hexagonal GaCdNb4C2 in P-6m2, on the lattice of Nb4InGaC2
functional: DFT (PBEsol)
reflectance R at λ = 589 nm: 43.31 %
refractive index n (λ = 589 nm): 3.351
optical constant k at λ = 589 nm: 2.171
refractive index n (λ = 193 nm): 1.941
optical constant k at λ = 193 nm: 2.420

tetragonal GaAlAu10Ca2 in P-4m2
functional: DFT (r2SCAN)
reflectance R at λ = 589 nm: 63.09 %
refractive index n (λ = 589 nm): 2.035
optical constant k at λ = 589 nm: 3.584
refractive index n (λ = 193 nm): 1.313
optical constant k at λ = 193 nm: 1.496

tetragonal Sn3Pb3S2Te4 in P4mm
functional: DFT (r2SCAN)
reflectance R at λ = 589 nm: 56.14 %
refractive index n (λ = 589 nm): 4.676
optical constant k at λ = 589 nm: 3.230
refractive index n (λ = 193 nm): 1.143
optical constant k at λ = 193 nm: 1.587

Sr2Pt4Si3 in I-4m2, -1% biaxial strain in the (100) plane
functional: DFT (r2SCAN)
reflectance R at λ = 589 nm: 47.12 %
refractive index n (λ = 589 nm): 2.483
optical constant k at λ = 589 nm: 2.579
refractive index n (λ = 193 nm): 1.442
optical constant k at λ = 193 nm: 1.606

tetragonal SnNi5Mg in P4/mmm
functional: DFT (r2SCAN)
reflectance R at λ = 589 nm: 66.48 %
refractive index n (λ = 589 nm): 2.080
optical constant k at λ = 589 nm: 3.916
refractive index n (λ = 193 nm): 0.932
optical constant k at λ = 193 nm: 1.893

YGaSn in P6/mmm, on the lattice of PuGaSn
functional: DFT (r2SCAN)
reflectance R at λ = 589 nm: 64.99 %
refractive index n (λ = 589 nm): 3.367
optical constant k at λ = 589 nm: 4.404
refractive index n (λ = 193 nm): 0.730
optical constant k at λ = 193 nm: 2.502

orthorhombic Ni3Pt2Fe in Pmmm, at 4 GPa
functional: DFT (PBEsol)
reflectance R at λ = 589 nm: 70.65 %
refractive index n (λ = 589 nm): 2.423
optical constant k at λ = 589 nm: 4.615
refractive index n (λ = 193 nm): 1.318
optical constant k at λ = 193 nm: 1.684

tetragonal SnPt5Mg in P4/mmm
functional: TASK
reflectance R at λ = 589 nm: 61.43 %
refractive index n (λ = 589 nm): 3.019
optical constant k at λ = 589 nm: 3.893
refractive index n (λ = 193 nm): 1.323
optical constant k at λ = 193 nm: 1.665

titanite-type CaGe2O5 in C2/c, at 16 GPa
functional: HSE06+BSE
reflectance R at λ = 589 nm: 10.26 %
refractive index n (λ = 589 nm): 1.942

monoclinic SnTa3O8 in P2
functional: DFT (PBEsol)
reflectance R at λ = 589 nm: 20.05 %
refractive index n (λ = 589 nm): 2.548
optical constant k at λ = 589 nm: 0.400
refractive index n (λ = 193 nm): 1.872

monoclinic SnSi6C3Ge4 in Cm, +1.5% uniaxial strain along [100]
functional: DFT (PBEsol)
reflectance R at λ = 589 nm: 54.54 %
optical constant k at λ = 193 nm: 2.404

orthorhombic HNiTe2 in Pmn21
functional: LAK
reflectance R at λ = 589 nm: 42.98 %
refractive index n (λ = 589 nm): 2.560
refractive index n (λ = 193 nm): 1.879
optical constant k at λ = 193 nm: 1.423

graphite (C) in P63/mmc, +1.5% uniaxial strain along [1-100], other dimensions held
functional: MS2
reflectance R at λ = 589 nm: 27.38 %
refractive index n (λ = 589 nm): 2.505
optical constant k at λ = 589 nm: 1.230
refractive index n (λ = 193 nm): 0.808
optical constant k at λ = 193 nm: 0.557
experiment: unstrained C (graphite, P63/mmc): refractive index = 2.5 (at 589 nm)

Zn2Cd2SSe3 in P-421m, on the lattice of Mg2Zn2SSe3
functional: B3PW91
reflectance R at λ = 589 nm: 18.69 %
refractive index n (λ = 589 nm): 2.523
optical constant k at λ = 589 nm: 0.000
refractive index n (λ = 193 nm): 3.234
optical constant k at λ = 193 nm: 1.466

orthorhombic Cs3H2F in Cmcm
functional: hybrid DFT (HSE06)
reflectance R at λ = 589 nm: 6.034 %
refractive index n (λ = 589 nm): 1.651
optical constant k at λ = 589 nm: 0.000
refractive index n (λ = 193 nm): 1.645
optical constant k at λ = 193 nm: 0.570

trigonal CdGeSe in P3m1
functional: r2SCAN+rVV10
reflectance R at λ = 589 nm: 69.70 %
refractive index n (λ = 589 nm): 3.045
optical constant k at λ = 589 nm: 4.882
refractive index n (λ = 193 nm): 0.908
optical constant k at λ = 193 nm: 1.832

trigonal PtSnTiSe6 in P3m1, +2% uniaxial strain along [1-100]
functional: rev-vdW-DF2
reflectance R at λ = 589 nm: 46.61 %
refractive index n (λ = 589 nm): 3.482
optical constant k at λ = 589 nm: 2.449
refractive index n (λ = 193 nm): 1.378
optical constant k at λ = 193 nm: 2.143

hexagonal RhSrO3 in P63/mmc
functional: TPSS
reflectance R at λ = 589 nm: 18.14 %
refractive index n (λ = 589 nm): 2.478
optical constant k at λ = 589 nm: 0.109
refractive index n (λ = 193 nm): 1.595

PdNi3Ge2 in P4mm
functional: mBEEF
reflectance R at λ = 589 nm: 54.12 %
refractive index n (λ = 589 nm): 3.069
optical constant k at λ = 589 nm: 3.194
refractive index n (λ = 193 nm): 1.545
optical constant k at λ = 193 nm: 1.954

hexagonal SnTi2P in P63/mmc
functional: DFT (PBEsol)
reflectance R at λ = 589 nm: 49.64 %
refractive index n (λ = 589 nm): 3.331
optical constant k at λ = 589 nm: 2.775
refractive index n (λ = 193 nm): 1.096
optical constant k at λ = 193 nm: 2.379

hexagonal SnS2 in P-6m2, on the lattice of MoS2
functional: DFT (LDA)
reflectance R at λ = 589 nm: 18.25 %
refractive index n (λ = 589 nm): 2.445
optical constant k at λ = 589 nm: 0.309
refractive index n (λ = 193 nm): 2.309
optical constant k at λ = 193 nm: 2.718
experiment: unstrained SnS2 (P-3m1): refractive index = 2.85 (in the basal plane)

cubic GaFeRuCr in F-43m, on the lattice of CrRuFeAl
functional: DFT (PBEsol)
reflectance R at λ = 589 nm: 66.10 %
refractive index n (λ = 589 nm): 4.813
refractive index n (λ = 193 nm): 1.044
optical constant k at λ = 193 nm: 1.982

tetragonal PbRh2Cr in I4/mmm, +2% biaxial strain in the (001) plane, other dimensions held
functional: DFT (PBEsol)
reflectance R at λ = 589 nm: 63.86 %
refractive index n (λ = 589 nm): 3.358
optical constant k at λ = 589 nm: 4.263
refractive index n (λ = 193 nm): 1.676
optical constant k at λ = 193 nm: 2.102

Sc3As2Se in P-3m1
functional: MVS
reflectance R at λ = 589 nm: 29.73 %
refractive index n (λ = 589 nm): 2.999
optical constant k at λ = 589 nm: 1.039
refractive index n (λ = 193 nm): 1.726
optical constant k at λ = 193 nm: 1.582

tetragonal GaFe4Ti3 in P4/mmm, +4.5% biaxial strain in the (001) plane
functional: SCAN
reflectance R at λ = 589 nm: 56.59 %
refractive index n (λ = 589 nm): 4.908
optical constant k at λ = 589 nm: 3.213
refractive index n (λ = 193 nm): 1.143
optical constant k at λ = 193 nm: 2.070

tetragonal Ru2MoNb3 in P4/mmm, -1.5% uniaxial strain along [001]
functional: WC
reflectance R at λ = 589 nm: 65.80 %
refractive index n (λ = 589 nm): 4.170
optical constant k at λ = 589 nm: 4.694
refractive index n (λ = 193 nm): 0.855
optical constant k at λ = 193 nm: 3.025

SrPbHf2O6 in Pmma, Pmma order with 67% unlike pairs
functional: OFR2
reflectance R at λ = 589 nm: 17.03 %
refractive index n (λ = 589 nm): 2.405
optical constant k at λ = 589 nm: 0.000
refractive index n (λ = 193 nm): 2.353
optical constant k at λ = 193 nm: 1.705

monoclinic AlB3NP3 in Pm
functional: DFT (PBEsol)
reflectance R at λ = 589 nm: 27.28 %
refractive index n (λ = 589 nm): 3.133
optical constant k at λ = 589 nm: 0.390
refractive index n (λ = 193 nm): 2.466
optical constant k at λ = 193 nm: 2.982

monoclinic Al2GaIn3PN5 in Cm
functional: DFT (r2SCAN)
reflectance R at λ = 589 nm: 22.13 %
refractive index n (λ = 589 nm): 2.767
optical constant k at λ = 589 nm: 0.149
refractive index n (λ = 193 nm): 2.349
optical constant k at λ = 193 nm: 1.700

orthorhombic SnInAu6 in Cmmm, +1.5% shear strain between [100] and [010]
functional: r2SCAN-L
reflectance R at λ = 589 nm: 72.57 %
refractive index n (λ = 589 nm): 1.747
optical constant k at λ = 589 nm: 4.234
refractive index n (λ = 193 nm): 1.173
optical constant k at λ = 193 nm: 1.727

tetragonal LaSbS in P4/nmm
functional: DFT (r2SCAN)
reflectance R at λ = 589 nm: 35.19 %
refractive index n (λ = 193 nm): 1.982
optical constant k at λ = 193 nm: 2.086

monoclinic HfIn2MgN4 in P2/m
functional: HSE06+BSE
reflectance R at λ = 589 nm: 24.08 %
refractive index n (λ = 589 nm): 2.927